Computed values

When Ba2RhPtSn4 (space group #38) is calculated with DFT (r2SCAN), the unscreened plasma energy of the conduction electrons is 4.09 eV, the minimum unscreened plasma energy over polarizations is 3.17 eV, the lowest bulk plasmon energy is 11.75 eV, the total solar absorptance of an opaque surface is 50 %, the visible transmittance T_vis at a film thickness of 10 nm is 37 % and the hyperbolic window width is 0.00 eV.